Calculated properties

* unpassivated (110) face of rutile-structured TiO2, ordered monolayer of the carboxylic acid C13H23F3O2 (R-COOH → RCOO* + H*, R = 12,12,12-trifluorododecyl, H* on a surface anion), 3-molecule cell, 3.92 molecules/nm²: r2SCAN+rVV10 on rev-vdW-DF2 geometries (remark: this kind of calculation missed its lab check; sensitive to the slab's thickness; such changes were mostly too negative; not every molecule is bonded to the surface; protons moved, so the layer isn't quite the equation's product) change in work function on coating (the step in the vacuum level, with no band bending) -0.66 eV
* cobalt monosilicide (CoSi) (space group P213, #198), V_Co–P complex: PBEsol on rescaled r2SCAN geometries (remark: not checked against measurements) log10 of the vacancies per host atom needed to trap half of the P (100 °C) -47.9, log10 of the vacancies per host atom needed to trap half of the P (400 °C) -26.5, log10 of the vacancies per host atom needed to trap half of the P (800 °C) -16.6